Relaxed structures from a DFT study of CoCp(CO)2 adsorbed on Si(100)-(2×1), with one H on each dimer atom

They can include metastable forms and reference structures, such as a clean host or a free molecule. Learned potentials proposed many of the starting structures, and made any amorphous part.

A slab (C7CoH29O2Si56), relaxed in r2SCAN+rVV10 with the first 32 atoms held:
95
Lattice="10.8715 0 0 0 10.8715 0 0 0 31" pbc="T T F"
H 0.806 0.806 5.006
H 6.239 0.804 5
H 1.912 1.912 5.006
H 7.35 1.914 5
H 3.524 3.524 5.006
H 8.957 3.522 5
H 4.63 4.63 5.006
H 10.068 4.632 5
H 0.804 6.239 5
H 6.242 6.242 5.006
H 7.348 7.348 5.006
H 1.914 7.35 5
H 3.522 8.957 5
H 8.959 8.959 5.006
H 4.632 10.068 5
H 10.066 10.066 5.006
Si 0 0 5.928
Si 5.436 0 5.928
Si 2.718 2.718 5.928
Si 8.154 2.718 5.928
Si 0 5.436 5.928
Si 5.436 5.436 5.928
Si 2.718 8.154 5.928
Si 8.154 8.154 5.928
Si 4.077 1.359 7.287
Si 9.513 1.359 7.287
Si 1.359 4.077 7.287
Si 6.795 4.077 7.287
Si 4.077 6.795 7.287
Si 9.513 6.795 7.287
Si 1.359 9.513 7.287
Si 6.795 9.513 7.287
Si 8.132 0.023 8.643
Si 5.46 2.695 8.642
Si 10.848 2.742 8.645
Si 8.178 5.412 8.644
Si 2.694 5.459 8.643
Si 0.024 8.129 8.643
Si 5.414 8.176 8.644
Si 2.741 10.849 8.644
Si 1.359 1.361 9.918
Si 4.077 4.076 9.915
Si 6.797 6.794 9.918
Si 9.512 9.511 9.916
Si 6.798 1.361 10.082
Si 9.516 4.08 10.087
Si 1.355 6.791 10.085
Si 4.076 9.511 10.082
Si 2.717 2.722 11.233
Si 5.434 5.436 11.23
Si 8.159 8.15 11.235
Si 0 10.869 11.23
Si 5.438 0.001 11.476
Si 8.157 2.721 11.485
Si 0 5.436 11.497
Si 2.714 8.149 11.48
Si 9.592 1.282 12.724
Si 4.005 1.434 12.715
Si 1.44 4.001 12.735
Si 6.718 4.156 12.723
Si 4.148 6.715 12.721
Si 9.437 6.873 12.739
Si 6.87 9.439 12.715
Si 1.28 9.582 12.72
Si 2.223 0.494 13.93
Si 0.526 2.194 13.933
Si 4.93 3.221 13.938
Si 7.629 5.958 13.938
Si 5.93 7.657 13.932
Si 8.657 10.365 13.937
Si 3.232 4.927 13.952
Si 10.363 8.667 13.953
H 2.596 0.121 15.328
H 0.172 2.543 15.338
H 5.31 2.834 15.331
H 7.971 5.597 15.344
H 5.555 8.033 15.328
H 8.267 10.742 15.329
H 2.879 5.303 15.351
H 10.74 8.316 15.352
H 8.268 2.855 15.567
O 10.855 5.42 15.722
C 8.287 2.821 16.647
C 10.309 4.846 16.561
H 9.841 1.258 17.062
H 6.727 4.329 17.213
C 9.123 1.969 17.437
C 7.465 3.604 17.517
Co 9.5 3.997 17.807
C 8.867 2.274 18.788
C 7.842 3.288 18.837
C 10.354 4.84 19.034
H 9.362 1.842 19.643
H 7.448 3.735 19.737
O 0.055 5.406 19.855

A slab (C7CoH29O2Si56), relaxed in r2SCAN+rVV10 with the first 32 atoms held:
95
Lattice="10.8715 0 0 0 10.8715 0 0 0 31" pbc="T T F"
H 0.806 0.806 5.006
H 6.239 0.804 5
H 1.912 1.912 5.006
H 7.35 1.914 5
H 3.524 3.524 5.006
H 8.957 3.522 5
H 4.63 4.63 5.006
H 10.068 4.632 5
H 0.804 6.239 5
H 6.242 6.242 5.006
H 7.348 7.348 5.006
H 1.914 7.35 5
H 3.522 8.957 5
H 8.959 8.959 5.006
H 4.632 10.068 5
H 10.066 10.066 5.006
Si 0 0 5.928
Si 5.436 0 5.928
Si 2.718 2.718 5.928
Si 8.154 2.718 5.928
Si 0 5.436 5.928
Si 5.436 5.436 5.928
Si 2.718 8.154 5.928
Si 8.154 8.154 5.928
Si 4.077 1.359 7.287
Si 9.513 1.359 7.287
Si 1.359 4.077 7.287
Si 6.795 4.077 7.287
Si 4.077 6.795 7.287
Si 9.513 6.795 7.287
Si 1.359 9.513 7.287
Si 6.795 9.513 7.287
Si 8.13 0.025 8.643
Si 5.459 2.695 8.643
Si 10.848 2.742 8.644
Si 8.177 5.413 8.644
Si 2.694 5.46 8.643
Si 0.023 8.131 8.643
Si 5.412 8.178 8.644
Si 2.741 10.849 8.644
Si 1.358 1.361 9.918
Si 4.076 4.077 9.916
Si 6.795 6.796 9.918
Si 9.512 9.514 9.915
Si 6.794 1.36 10.084
Si 9.512 4.078 10.085
Si 1.359 6.795 10.084
Si 4.077 9.514 10.085
Si -0.001 0 11.232
Si 2.716 2.721 11.233
Si 5.434 5.437 11.232
Si 8.154 8.157 11.231
Si 5.436 0.002 11.486
Si 8.153 2.718 11.486
Si 0 5.437 11.485
Si 2.717 8.155 11.484
Si 9.589 1.281 12.726
Si 3.999 1.438 12.724
Si 1.436 4.004 12.728
Si 6.715 4.155 12.725
Si 4.152 6.719 12.724
Si 9.438 6.876 12.722
Si 6.872 9.438 12.725
Si 1.281 9.589 12.725
Si 2.211 0.506 13.943
Si 0.51 2.21 13.94
Si 4.923 3.228 13.944
Si 3.222 4.934 13.949
Si 7.646 5.951 13.932
Si 5.941 7.649 13.941
Si 10.368 8.659 13.949
Si 8.663 10.361 13.947
H 2.587 0.13 15.338
H 0.126 2.587 15.331
H 5.298 2.842 15.337
H 2.849 5.317 15.342
H 8.035 5.572 15.319
H 5.566 8.021 15.338
H 10.751 8.282 15.341
H 8.282 10.741 15.341
H 8.153 2.768 15.633
C 8.172 2.858 16.709
H 6.677 4.459 17.123
H 9.763 1.42 17.319
C 7.396 3.745 17.496
C 9.019 2.149 17.602
O 1.382 4.102 17.648
C 0.233 4.127 17.708
C 9.343 5.875 17.731
O 9.307 7.025 17.682
Co 9.392 4.162 17.796
C 8.715 2.55 18.95
C 7.718 3.537 18.884
H 7.288 4.073 19.715
H 9.197 2.181 19.841
